Simulation summary

DFT (r2SCAN) run on Mg2NaAlTe4 (I-42m) finished: E_form = -0.93 eV atom⁻¹